First-principles data

According to BEEF-vdW on rescaled rev-vdW-DF2 geometries, O replacing one Si atom in the outermost atomic layer of the Si-terminated (112) surface of tetragonal MoSi2 (O does not stay on-site when relaxed) (remark: the same calculation in rev-vdW-DF2 missed its lab check on pure metals) has a substitution energy (O taken from gaseous H2O minus H2, Si returned to solid Si) of 0.09 eV and a segregation energy (from the like site 4.4 Å deep, negative if this site is favored) of -3.57 eV.

According to RPBE on rescaled rev-vdW-DF2 geometries, B in place of one Ni atom in the top plane of the ferromagnetic Ni(100) surface (remark: the same calculation in rev-vdW-DF2 missed its lab check on pure metals) has a substitution energy (B taken from gaseous BH3 minus 3/2 H2, Ni returned to ferromagnetic solid Ni) of -1.03 eV and a segregation energy (from the like site 5.2 Å deep, negative if this site is favored) of -0.96 eV.

At the r2SCAN+rVV10 on rescaled rev-vdW-DF2 geometries level, substitutional Si at a site 1.2 Å below the Cu(110) surface (remark: the same calculation in rev-vdW-DF2 missed its lab check on pure metals) shows a substitution energy (Si taken from solid Si, Cu returned to solid Cu) of -0.47 eV and a segregation energy (from the like site 3.7 Å deep, negative if this site is favored) of -0.18 eV.

According to RPBE on rescaled rev-vdW-DF2 geometries, substitutional Mo at a site 4.5 Å below the Pd(111) surface (remark: the same calculation in rev-vdW-DF2 missed its lab check on pure metals) has a substitution energy (Mo taken from solid Mo, Pd returned to solid Pd) of -1.12 eV.

At the r2SCAN+rVV10 on rescaled rev-vdW-DF2 geometries level, C in place of one Sc atom 4.8 Å below the Sc-terminated ScSi(010) surface (axes c < a < b, C relaxes off the site) (remark: the same calculation in rev-vdW-DF2 missed its lab check on pure metals; run without spin, though it may be magnetic; metastable, as the impurity lies lower away from the site) shows a substitution energy (C taken from gaseous CH4 minus 2 H2, Sc returned to solid Sc) of 6.36 eV.

At the BEEF-vdW on rescaled rev-vdW-DF2 geometries level, Hf in place of one Rh atom in the top plane of the Rh(110) surface (remark: the same calculation in rev-vdW-DF2 missed its lab check on pure metals) shows a substitution energy (Hf taken from solid Hf, Rh returned to solid Rh) of -2.54 eV and a segregation energy (from the like site 5.2 Å deep, negative if this site is favored) of 0.02 eV.

At the RPBE on rescaled rev-vdW-DF2 geometries level, substitutional B at a site 1.4 Å below the Mo(100) surface (remark: the same calculation in rev-vdW-DF2 missed its lab check on pure metals; a whole plane shifted sideways, so it may depend on the slab's size) shows a substitution energy (B taken from gaseous BH3 minus 3/2 H2, Mo returned to solid Mo) of -0.25 eV and a segregation energy (from the like site 4.6 Å deep, negative if this site is favored) of -1.72 eV.

According to BEEF-vdW on rescaled rev-vdW-DF2 geometries, Mg_Cu in CuAl2(001) (θ phase, Al-terminated, site depth 1.0 Å) (remark: the same calculation in rev-vdW-DF2 missed its lab check on pure metals) has a substitution energy (Mg taken from solid Mg, Cu returned to solid Cu) of 1.02 eV and a segregation energy (from the like site 3.5 Å deep, negative if this site is favored) of -0.59 eV.

At the rev-vdW-DF2 level, the Ag_Mo defect 1.5 Å beneath the Si-terminated (110) surface of Mo3Si (Ag does not stay on-site when relaxed) (remark: this method missed its lab check on pure metals) shows a substitution energy (Ag taken from solid Ag, Mo returned to solid Mo) of 1.58 eV and a segregation energy (from the like site 4.1 Å deep, negative if this site is favored) of -1.15 eV.

According to BEEF-vdW on rescaled rev-vdW-DF2 geometries, O in place of one Rh atom 4.3 Å below the Al/Rh-terminated RhAl(110) surface (O relaxes off the site) (remark: the same calculation in rev-vdW-DF2 missed its lab check on pure metals; run without spin, though it may be magnetic) has a substitution energy (O taken from gaseous H2O minus H2, Rh returned to solid Rh) of 3.01 eV.

At the rev-vdW-DF2 level, one Sb-for-Si substitution 2.7 Å deep in IrSi(011) with Si termination (b < a < c setting) (remark: this method missed its lab check on pure metals) shows a substitution energy (Sb taken from gaseous SbH3 minus 3/2 H2, Si returned to solid Si) of 0.04 eV.

According to BEEF-vdW on rescaled rev-vdW-DF2 geometries, substitutional B at a site 2.3 Å below the Pt(111) surface (B does not stay on-site when relaxed) (remark: the same calculation in rev-vdW-DF2 missed its lab check on pure metals) has a substitution energy (B taken from gaseous BH3 minus 3/2 H2, Pt returned to solid Pt) of -1.42 eV and a segregation energy (from the like site 4.6 Å deep, negative if this site is favored) of -0.53 eV.

At the RPBE on rescaled rev-vdW-DF2 geometries level, F in place of one Si atom 3.4 Å below the Si/Ti-terminated TiSi(210) surface (axes b < c < a) (remark: the same calculation in rev-vdW-DF2 missed its lab check on pure metals) shows a substitution energy (F taken from gaseous HF minus ½ H2, Si returned to solid Si) of 1.64 eV and a segregation energy (from the like site 5.0 Å deep, negative if this site is favored) of -0.13 eV.

At the RPBE on rescaled rev-vdW-DF2 geometries level, one Mg-for-Si substitution 4.6 Å deep in NiSi2(111) with Si termination (remark: the same calculation in rev-vdW-DF2 missed its lab check on pure metals) shows a substitution energy (Mg taken from solid Mg, Si returned to solid Si) of -0.25 eV.

According to BEEF-vdW on rescaled rev-vdW-DF2 geometries, Ni/Si-terminated NiSi(111) with one Si atom 2.5 Å below the surface replaced by B (b < a < c setting) (remark: the same calculation in rev-vdW-DF2 missed its lab check on pure metals) has a substitution energy (B taken from gaseous BH3 minus 3/2 H2, Si returned to solid Si) of 0.39 eV and a segregation energy (from the like site 4.9 Å deep, negative if this site is favored) of -0.06 eV.

At the r2SCAN+rVV10 on rescaled rev-vdW-DF2 geometries level, Co/Si-terminated CoSi(100) with one Si atom 0.6 Å below the surface replaced by O (O does not stay on-site when relaxed) (remark: the same calculation in rev-vdW-DF2 missed its lab check on pure metals; the slab may have a lower magnetic state; the clean slab may be magnetic) shows a substitution energy (O taken from gaseous H2O minus H2, Si returned to solid Si) of 1.90 eV.

According to BEEF-vdW on rescaled rev-vdW-DF2 geometries, a single Mo_Si defect 3.1 Å beneath the Si-terminated (111) surface of C54-TiSi2 (lattice parameters a < b < c) (remark: the same calculation in rev-vdW-DF2 missed its lab check on pure metals; the clean surface is partly reconstructed) has a substitution energy (Mo taken from solid Mo, Si returned to solid Si) of 1.09 eV and a segregation energy (from the like site 4.4 Å deep, negative if this site is favored) of -0.54 eV.

According to RPBE on rescaled rev-vdW-DF2 geometries, one Al-for-Si substitution 1.5 Å deep in CoSi2(111) with Si termination (remark: the same calculation in rev-vdW-DF2 missed its lab check on pure metals; the thin clean slab is slightly more stable with its upper planes slid) has a substitution energy (Al taken from solid Al, Si returned to solid Si) of 0.18 eV and a segregation energy (from the like site 6.1 Å deep, negative if this site is favored) of 0.07 eV.

At the BEEF-vdW on rescaled rev-vdW-DF2 geometries level, the F_Ta defect 1.2 Å beneath the Si-terminated (10-12) surface of TaSi2 (F does not stay on-site when relaxed) (remark: the same calculation in rev-vdW-DF2 missed its lab check on pure metals; metastable, as the impurity lies over 1 eV lower away from the site) shows a substitution energy (F taken from gaseous HF minus ½ H2, Ta returned to solid Ta) of 2.09 eV and a segregation energy (from the like site 4.2 Å deep, negative if this site is favored) of -2.45 eV.

According to rev-vdW-DF2, In in place of one W atom 2.2 Å below the W(110) surface (remark: this method missed its lab check on pure metals) has a substitution energy (In taken from gaseous InH3 minus 3/2 H2, W returned to solid W) of -0.03 eV and a segregation energy (from the like site 4.4 Å deep, negative if this site is favored) of 0.15 eV.

At the rev-vdW-DF2 level, one hafnium atom incorporated on the aluminum sublattice of NiAl at 2.1 Å below the Al/Ni-terminated (110) face (remark: this method missed its lab check on pure metals) shows a substitution energy (Hf taken from solid Hf, Al returned to solid Al) of 0.49 eV and a segregation energy (from the like site 4.2 Å deep, negative if this site is favored) of -0.25 eV.

According to r2SCAN+rVV10 on rescaled rev-vdW-DF2 geometries, Sn replacing one Ni atom in the topmost atomic layer of the Ni-terminated (100) surface of δ-Ni2Si (b < a < c setting) (remark: the same calculation in rev-vdW-DF2 missed its lab check on pure metals; the clean slab may be magnetic) has a substitution energy (Sn taken from solid α-Sn, Ni returned to ferromagnetic solid Ni) of -0.58 eV.

At the rev-vdW-DF2 level, Ga in place of one Al atom in the top plane of the Al-terminated Al3Ta(110) surface (remark: this method missed its lab check on pure metals) shows a substitution energy (Ga taken from gaseous GaH3 minus 3/2 H2, Al returned to solid Al) of -1.64 eV and a segregation energy (from the like site 5.3 Å deep, negative if this site is favored) of -0.35 eV.

At the rev-vdW-DF2 level, Ti in place of one Ru atom 4.6 Å below the Ru(10-10) surface (remark: this method missed its lab check on pure metals) shows a substitution energy (Ti taken from solid Ti, Ru returned to solid Ru) of -1.10 eV.